Simulation summary

Si (I41/amd), neutral Si interstitial, under +1% of biaxial strain in the (001) plane, 32-atom cell, from the pure elements by MACE-MPA-0 (machine-learned potential) -> formation enthalpy 2.9 eV
MoTaC2 (P-6m2), neutral hydrogen interstitial, supercell size: 36 atoms, reference: pure elements by PET-OMAD-S (machine-learned potential) -> formation enthalpy -0.1 eV
CoCu (P-6m2), neutral Cu vacancy, 36-atom cell, Cu-rich by PBEsol -> formation enthalpy 1.3 eV
GaAs (I-4m2), neutral gallium self-interstitial, (001) biaxial strain ε = -3%, 32-atom cell, As-rich limit by PBEsol -> formation enthalpy 3.5 eV
Al2YLaO6 (Imm2), neutral yttrium monovacancy, supercell size: 40 atoms, reference: pure elements by LAK (remark: doubtful: it includes the strain energy of another functional's geometry) -> formation enthalpy 12.8 eV
Al4ZnPd (R-3m), neutral antisite zinc on the palladium sublattice, supercell size: 24 atoms, reference: pure elements by r2SCAN (remark: doubtful: it includes the strain energy of another functional's geometry) -> formation enthalpy 2.1 eV
Hg5CdTe6 (P1), neutral mercury monovacancy (site 1 of 3), supercell size: 24 atoms, reference: pure elements by SevenNet-l3i5 (machine-learned potential) -> formation enthalpy 0.8 eV
TiP2S6 (Fdd2), neutral titanium self-interstitial, supercell size: 36 atoms, reference: pure elements by PET-OMat-S (machine-learned potential) -> formation enthalpy -0.5 eV
ordered Ta0.5Nb0.5N (Pmm2), neutral nitrogen monovacancy (next to 2 Nb and 4 Ta), supercell size: 32 atoms, reference: pure elements by revPBE (remark: doubtful: it includes the strain energy of another functional's geometry) -> formation enthalpy 4.6 eV
ordered WS1.5Te0.5 (Imm2), neutral antisite sulfur on the tungsten sublattice (site 3 of 3), supercell size: 24 atoms, reference: pure elements by PBE+D3(BJ) -> formation enthalpy 5.2 eV
C15 LaRu2 (Fd-3m), neutral Ru vacancy, 24-atom cell, Ru-rich by PET-OMat-S (machine-learned potential) -> formation enthalpy 0.9 eV
NbWS4 (P-6m2), neutral W-on-Nb antisite, 24-atom cell, from the pure elements by LDA (remark: doubtful: it includes the strain energy of another functional's geometry) -> formation enthalpy 0.7 eV
antifluorite Na2S, neutral sulfur monovacancy, 48-atom simulation cell, S-rich chemical potentials by PBEsol -> formation enthalpy 4.0 eV
GeAlAsSe (P4/mmm), neutral As-on-Se antisite, 32-atom cell, from the pure elements by PET-OMAD-S (machine-learned potential) -> formation enthalpy 0.6 eV
CdZnAl4O8 (F-43m), neutral O vacancy (next to 3 Al and 1 Zn), 28-atom cell, from the pure elements by MACE-MPA-0 (machine-learned potential) -> formation enthalpy 6.5 eV
LiAsSe2 (C2/m), neutral selenium monovacancy (6-fold site), supercell size: 32 atoms, reference: pure elements by PBE (remark: doubtful: it includes the strain energy of another functional's geometry) -> formation enthalpy 0.8 eV
calcite-type InBO3, neutral indium monovacancy, supercell size: 40 atoms, reference: pure elements by LDA (remark: doubtful: it includes the strain energy of another functional's geometry) -> formation enthalpy 10.2 eV
rhombohedral GeTe, neutral antisite germanium on the tellurium sublattice, 32-atom simulation cell, Ge-rich chemical potentials by MACE-MPA-0 (machine-learned potential) -> formation enthalpy 1.0 eV
zinc-blende GaN (F-43m), neutral Ga vacancy, 32-atom cell, Ga-rich by SevenNet-0 (machine-learned potential) -> formation enthalpy 7.3 eV
ordered Ge0.25Si0.75O2 (C2/m), neutral silicon monovacancy (site 2 of 2), supercell size: 36 atoms, reference: pure elements by SevenNet-l3i5 (machine-learned potential) -> formation enthalpy 13.8 eV
HfN (P63/mmc), neutral Hf vacancy, under +1% of biaxial strain in the (0001) plane, 36-atom cell, Hf-rich by PBE (remark: doubtful: it includes the strain energy of another functional's geometry) -> formation enthalpy 3.6 eV
ordered Mg0.75Cd0.25F2 (Pmmm), neutral fluorine monovacancy (site 2 of 4), supercell size: 36 atoms, reference: pure elements by PBEsol -> formation enthalpy 6.1 eV
Pd5PtSi3 (Cm), neutral antisite silicon on the palladium sublattice (site 2 of 3), supercell size: 27 atoms, reference: pure elements by PET-OMAD-S (machine-learned potential) -> formation enthalpy 2.3 eV
Pt3TeSSe4 (Cm), neutral antisite tellurium on the platinum sublattice (next to 2 S and 4 Se), supercell size: 27 atoms, reference: pure elements by r2SCAN (remark: doubtful: it includes the strain energy of another functional's geometry) -> formation enthalpy 2.0 eV
SrBiTe2F, neutral Bi-on-Sr antisite in a sheet, 20-atom cell, from the pure elements by PBEsol (remark: doubtful: the k-mesh, or the interpolation on it, may be too coarse) -> formation enthalpy 4.9 eV
YPtGa3 (I-4m2), neutral Y-on-Pt antisite, 25-atom cell, from the pure elements by MACE-MPA-0 (machine-learned potential) -> formation enthalpy 2.3 eV
cubic perovskite TiSrO3, neutral strontium monovacancy, supercell size: 40 atoms, reference: pure elements by MACE-MPA-0 (machine-learned potential) -> formation enthalpy 7.7 eV
ZrGe2Si3N8 (Pm), neutral nitrogen monovacancy (site 1 of 8), supercell size: 42 atoms, reference: pure elements by PBEsol -> formation enthalpy 3.5 eV
ordered Ga0.75Al0.25Sb (Pm), neutral antisite gallium on the aluminum sublattice (site 2 of 2), supercell size: 32 atoms, reference: pure elements by PET-OMat-S (machine-learned potential) -> formation enthalpy 0.0 eV
Sn2TiSe6 (P-3m1), neutral antisite tin on the titanium sublattice, supercell size: 36 atoms, reference: pure elements by PET-OMat-S+D3(BJ) (machine-learned potential) -> formation enthalpy 2.1 eV
ScN (I4/mmm), neutral nitrogen monovacancy, (001) biaxial strain ε = -3%, 32-atom cell, N-rich limit by PBE -> formation enthalpy 3.3 eV
WSiC2 (R3m), neutral carbon monovacancy (3-fold site), supercell size: 28 atoms, reference: pure elements by PET-MAD-S 1.6 (machine-learned potential) -> formation enthalpy 2.0 eV